Crystal & System & Theory & Remark & Result \\
\hline
one Ag atom on free-standing monolayer 1H-MoS2 with one S vacancy in the top face, under 4% biaxial tensile strain & landing site when arriving from above, periodic 80-atom sheet & r2SCAN+rVV10 & - & highest occupied level relative to vacuum on the atom side -5.40 eV; lowest unoccupied eigenvalue aligned to the electrostatic vacuum potential on the atom's side -5.06 eV \\
cyclo[C(CH2CH3)(SiI)CHCHCHCH]* dissociation to (EtCp)* and SiI* over Ru/Si-terminated RuSi(110) in the CsCl structure & - & harmonic transition-state theory on rev-vdW-DF2 & this method missed its lab check on barriers & log10 of the forward rate coefficient in s⁻¹ at 200 °C 6.8; log10 of the forward rate coefficient in s⁻¹ at 300 °C 8.0; log10 of the forward rate coefficient in s⁻¹ at 400 °C 8.9; log₁₀(k_−1/s⁻¹), reverse step, per site with θ = 1 for each reacting adsorbate, T = 300 °C 8.1 \\
InP (F-43m) at a substitutional Si doping level of 3.1×10²⁰ cm⁻³ (P-site dopant fraction x = 1.56%) & neutral dopants in a periodic supercell, lattice constants fixed at the undoped r2SCAN+rVV10 values, without SOC & LAK on r2SCAN geometries & not checked against measurements & ΔE_VBM (doped minus undoped, host cores aligned) 0.115 eV; Bloch spectral weight of the VB edge 79 %; Si character at the top of the valence band 6.5 %; CBM energy of the doped crystal relative to the pristine CBM, after alignment at the host cores 0.039 eV; conduction-band-edge spectral weight after doping 98 %; projection of the CBM state onto Si 0.4 % \\
Mo(110) slab with a p(2×1) array of O adatoms in threefold-coordinated hollows (½ monolayer) & surface Mo atom (bonded to H, O and 10 Mo; 1.2 Å below the adsorbate-free surface's top heavy atom) beside reacted MeSH (split into CH3S (on Mo) and H (on Mo)), at a coverage of 0.89/nm² & r2SCAN ΔSCF on r2SCAN+rVV10 geometries & its lab check passed, but had no case like this; other products may be lower & binding energy Eb of the molybdenum 3d5/2 level with respect to the Fermi energy after calibration to one experimental line 228.08 eV; Mo 3d5/2 chemical shift referenced to the substrate's own Mo 3d5/2 line 0.18 eV; initial-state contribution to the Mo 3d5/2 core-level shift relative to the substrate peak 0.28 eV; Mo 3d5/2 final-state shift vs. the substrate line -0.10 eV \\
Co at the symmetric Σ11 (113)[1-10] tilt GB in face-centered cubic Cu & substitutional at Cu site, 3.14 solute atoms/nm² & PBEsol + Landauer transport & the same calculation in r2SCAN missed its lab check on pure metals' clean boundaries; the solute hardly binds there; the solute's site lies off the boundary plane; the functionals differ widely on the added resistance; what a magnetic solute adds depends strongly on the functional; may not be converged & specific resistance, ↑ spin channel only 0.199 fΩ m²; spin-down RA product 1.40 fΩ m² \\
shorted capacitor of monoclinic (P21/c) Hf0.5Zr0.5O2 (001) between Ti-ended TiN(111) electrodes & 8 cation planes thick, ordered alloy, clamped to the polar phase's lattice, twofold axis a along the polar phase's long axis, rock-salt TiN strained to fit the film, abrupt single-domain model & RPBE on r2SCAN+rVV10 geometries & not checked against measurements & magnitude of the out-of-plane electric field in the film 0.2 MV/cm \\
isolated neutral Ni–Se atom pair & sign convention: + for a positive Se end, state: lowest found & scalar-relativistic r2SCAN & - & dipole moment function μ(R) at R = 0.6 Å 2.32 D; dipole moment function μ(R) at R = 0.7 Å 1.49 D; dipole moment function μ(R) at R = 0.8 Å -0.11 D; dipole moment function μ(R) at R = 0.9 Å -1.33 D; dipole moment function μ(R) at R = 1 Å -1.15 D; dipole moment function μ(R) at R = 1.1 Å -0.32 D \\
gas-phase dissociative electron attachment e⁻ + RuCpCl → RuCl⁻ + Cp & - & ωB97M-V//ωB97X-D3(BJ) & not checked against measurements & thermodynamic threshold energy at 0 K 2.99 eV \\